Calculated properties

trigonal Na₂BaHgTe₂ in P3̄m1 by hybrid DFT (HSE06) → calculated E_g 1.65 eV